PBEsol predicts that Mo/TiN(111) (Ti-terminated, clean), single adatom (unreacted with the surface) (remark: the same calculation in r2SCAN+rVV10 missed its lab check; includes a change of the slab's own moment; the program warned about an electronic state; the slab's magnetism may be an artefact) has an Eb = E_slab + E_atom − E_slab+atom of 5.06 eV.

rev-vdW-DF2 predicts that Co/F/Si(100)-(2×1) (single Co adatom, one F per dimer atom) (including any reaction with the surface) (remark: the same calculation in r2SCAN+rVV10 missed its lab check; an atom lies within the surface; it reacts with the surface, and a lower structure may well be missing) has an Eb = E_slab + E_atom − E_slab+atom of 4.21 eV.